{"formula": "AuAl", "sg": "P-6m2", "case": "In substituting for Al, 8.33% In", "xc": "HSE12s", "density of states within about 0.4 eV of the Fermi level [states/eV per atom]": 0.227}
{"formula": "Fe2NiW", "sg": "P4/mmm", "xc": "GGA-PBEsol", "density of states within about 0.4 eV of the Fermi level [states/eV per atom]": 0.857, "spin polarisation near the Fermi level [%]": -24.69, "largest spin moment on one atom [μB]": 0.993, "magnetocrystalline anisotropy (positive for an easy axis) [meV/atom]": 0.089, "magnetocrystalline anisotropy per volume (positive for an easy axis) [MJ/m³]": 1.242, "orbital moment of the most magnetic element [μB]": 0.035}
{"formula": "PtZn2Al", "sg": "P63/mmc", "case": "neutral Al on the Zn site (Al_Zn), calculated in a cell of 32 atoms", "xc": "HISS", "density of states within about 0.4 eV of the Fermi level [states/eV per atom]": 0.172}
{"formula": "TiNb2Ga4", "sg": "I4/mmm", "xc": "SOGGA", "density of states within about 0.4 eV of the Fermi level [states/eV per atom]": 0.422}
{"formula": "Sr2Zn4AlGe3", "sg": "P-4m2", "case": "neutral Ge vacancy (4-fold site), 30-atom cell", "xc": "r²SCAN+SOC", "density of states within about 0.4 eV of the Fermi level [states/eV per atom]": 0.238}
{"formula": "ordered Hf0.75Ti0.25N", "sg": "P4/mmm", "case": "neutral Ti on the Hf site (Ti_Hf) (site 2 of 2), calculated in a cell of 32 atoms", "xc": "SG4", "density of states within about 0.4 eV of the Fermi level [states/eV per atom]": 0.386}
{"formula": "Rh2AuIn", "sg": "P4/mmm", "case": "Au-site Ga (Ga_Au), with 25% gallium", "xc": "WC", "density of states within about 0.4 eV of the Fermi level [states/eV per atom]": 0.759}
{"formula": "HfAuCu4", "sg": "F-43m", "xc": "optB86b-vdW", "density of states within about 0.4 eV of the Fermi level [states/eV per atom]": 0.426}